crystal & space group & system & functional & remark & result & lab value \\
\hline
RhCoAl$_{2}$ & P4/mmm, No. 123 & substitutional Pd impurity at the Rh site (PdRh), doped with 12.5% palladium & DFT (r2SCAN) & - & electronic DOS in a window of about ±0.4 eV centered on the Fermi energy 0.273 states/eV per atom; spin polarization near the Fermi level 42.87 %; total spin moment per cell 3.586 μ_B; maximum spin magnetic moment on a single atom 0.794 μ_B & - \\
NiAl & R-3m & - & DFT (r2SCAN) & - & electronic DOS in a window of about ±0.4 eV centered on the Fermi energy 0.428 states/eV per atom & - \\
ZrBrCl & P4/nmm, No. 129 & - & DFT-PBE & doubtful & electronic DOS in a window of about ±0.4 eV centered on the Fermi energy 1.286 states/eV per atom & - \\
Fe3NiO4 & Pmmm & under +1% of biaxial strain in the (001) plane ({110} on the underlying cubic axes) & DFT-PBEsol & doubtful & electronic DOS in a window of about ±0.4 eV centered on the Fermi energy 0.859 states/eV per atom; spin polarization near the Fermi level -72.99 % & - \\
TaNb$_{2}$C$_{3}$ & P$\bar{3}$m1, No. 164 & - & optB88-vdW & - & electronic DOS in a window of about ±0.4 eV centered on the Fermi energy 0.352 states/eV per atom & - \\
ZrMoN$_{2}$ & P$\bar{6}$, No. 174 & - & MS2 & doubtful & electronic DOS in a window of about ±0.4 eV centered on the Fermi energy 0.243 states/eV per atom & - \\
ZrSeTe & P3m1, No. 156 & - & vdW-DF & - & electronic DOS in a window of about ±0.4 eV centered on the Fermi energy 0.240 states/eV per atom & - \\
MoVS$_{4}$ & P$\bar{6}$m2, No. 187 & - & vdW-DF & - & electronic DOS in a window of about ±0.4 eV centered on the Fermi energy 0.289 states/eV per atom; spin polarization near the Fermi level -19.22 %; maximum spin magnetic moment on a single atom 0.673 μ_B & - \\
rocksalt titanium mononitride & - & - & DFT-PBE & - & electronic DOS in a window of about ±0.4 eV centered on the Fermi energy 0.423 states/eV per atom & - \\
nickel cobalt sulfide & I4$_{1}$/amd, No. 141 & neutral S on the Ni site (SNi), 28 atoms per supercell & DFT (LDA) & doubtful: the average over energy may be far from the value at the Fermi level itself, and can even change the other way & electronic DOS in a window of about ±0.4 eV centered on the Fermi energy 0.550 states/eV per atom & - \\
gallium antimonide & I$\bar{4}$m2, No. 119 & - & revTPSS & - & electronic DOS in a window of about ±0.4 eV centered on the Fermi energy 0.380 states/eV per atom & - \\
PtFe & C2/m, No. 12 & - & DFT (r2SCAN) & - & electronic DOS in a window of about ±0.4 eV centered on the Fermi energy 0.773 states/eV per atom; spin polarization near the Fermi level -61.89 %; maximum spin magnetic moment on a single atom 3.194 μ_B & PtFe (chemically ordered): ordered moment = 2.8 μB (for Fe, neutron diffraction) \\
molybdenum mononitride & P6$_{3}$/mmc, No. 194 & - & DFT-PBEsol & - & electronic DOS in a window of about ±0.4 eV centered on the Fermi energy 0.409 states/eV per atom & - \\
Ti$_{2}$WMoAl$_{12}$ & I4/mmm, No. 139 & neutral Al on the Ti site (AlTi), 32 atoms per supercell & DFT-PBE & - & electronic DOS in a window of about ±0.4 eV centered on the Fermi energy 0.405 states/eV per atom & - \\
ordered Zr$_{0.75}$Ti$_{0.25}$N & P4/mmm, No. 123 & biaxially strained by +0.75% in the (001) plane & PW91 & - & electronic DOS in a window of about ±0.4 eV centered on the Fermi energy 0.389 states/eV per atom & - \\
MnFe$_{2}$Ni$_{9}$ & P4/mmm, No. 123 & substitutional Au impurity at the Ni site (AuNi) (site 2 of 4), doped with 11.1% gold & revTPSS & - & electronic DOS in a window of about ±0.4 eV centered on the Fermi energy 0.663 states/eV per atom; spin polarization near the Fermi level -48.60 %; total spin moment per cell 14.63 μ_B; maximum spin magnetic moment on a single atom 3.639 μ_B & - \\
Ti$_{2}$Ag & I4/mmm, No. 139 & - & DFT (r2SCAN) & - & electronic DOS in a window of about ±0.4 eV centered on the Fermi energy 0.681 states/eV per atom & - \\
Hf2Si2PI & P4mm & neutral Hf vacancy (next to 4 P and 4 Si), 24-atom cell & DFT-PBE & - & electronic DOS in a window of about ±0.4 eV centered on the Fermi energy 0.408 states/eV per atom & - \\
PtPdSi2 & P4mm & As substituting for Si (next to 4 Pd and 2 Pt), 1 in 16 & DFT-PBE & - & electronic DOS in a window of about ±0.4 eV centered on the Fermi energy 0.265 states/eV per atom & - \\
Fe3GeC & Pm-3m & - & DFT-PBEsol & - & electronic DOS in a window of about ±0.4 eV centered on the Fermi energy 0.942 states/eV per atom & - \\
Hf3TaSe7Te & P3m1 & - & rVV10 & - & electronic DOS in a window of about ±0.4 eV centered on the Fermi energy 0.289 states/eV per atom & - \\
MoW$_{2}$N$_{3}$ & R32, No. 155 & neutral B interstitial defect (B$_{i}$), 24 atoms per supercell & DFT (LDA) & - & electronic DOS in a window of about ±0.4 eV centered on the Fermi energy 0.436 states/eV per atom & - \\
Sr4Bi3 & I-43d & Ge substituting for Bi, 16.7% Ge & DFT-PBE & doubtful & electronic DOS in a window of about ±0.4 eV centered on the Fermi energy 0.659 states/eV per atom & - \\
SnPtS$_{2}$Se$_{2}$ & P$\bar{3}$m1, No. 164 & - & PBE+D3(BJ) & - & electronic DOS in a window of about ±0.4 eV centered on the Fermi energy 0.172 states/eV per atom & - \\
NbTi$_{3}$O$_{8}$ & Cmmm, No. 65 & substitutional vanadium impurity at the Ti site (site 2 of 2), 1-in-6 replacement & DFT-PBEsol & - & electronic DOS in a window of about ±0.4 eV centered on the Fermi energy 0.404 states/eV per atom; spin polarization near the Fermi level 30.68 %; total spin moment per cell 2.774 μ_B; maximum spin magnetic moment on a single atom 1.710 μ_B & - \\
LiAlSi & P4/nmm, No. 129 & neutral Li on the Al site (LiAl), 24 atoms per supercell & DFT-PBEsol & - & electronic DOS in a window of about ±0.4 eV centered on the Fermi energy 0.206 states/eV per atom & - \\
C11b molybdenum digermanide & - & substitutional W impurity at the Mo site (WMo), 1-in-9 replacement & DFT-PBE & - & electronic DOS in a window of about ±0.4 eV centered on the Fermi energy 0.272 states/eV per atom & - \\
Na$_{4}$RuPtSb$_{4}$ & P$\bar{1}$, No. 2 & - & BLYP & - & electronic DOS in a window of about ±0.4 eV centered on the Fermi energy 0.477 states/eV per atom & - \\
WV3O8 & Pmm2 & - & SCAN & - & electronic DOS in a window of about ±0.4 eV centered on the Fermi energy 0.283 states/eV per atom; spin polarization near the Fermi level 59.25 %; maximum spin magnetic moment on a single atom 1.547 μ_B & - \\
Hf2Ni3Si4 & Cmce & - & DFT-PBEsol & - & electronic DOS in a window of about ±0.4 eV centered on the Fermi energy 0.388 states/eV per atom & - \\
Hf$_{2}$TiZr$_{3}$N$_{4}$ & Cm, No. 8 & - & PW91 & - & electronic DOS in a window of about ±0.4 eV centered on the Fermi energy 0.586 states/eV per atom; ΔE$_{mix}$ vs. Cm Hf$_{3}$Zr$_{3}$N$_{4}$ and Cm Ti$_{3}$Zr$_{3}$N$_{4}$ -8.189 meV per atom & - \\
CuNiSe$_{2}$ & P3m1, No. 156 & neutral Se on the Cu site (SeCu) (site 1 of 3), 36 atoms per supercell & DFT (LDA) & - & electronic DOS in a window of about ±0.4 eV centered on the Fermi energy 0.553 states/eV per atom & - \\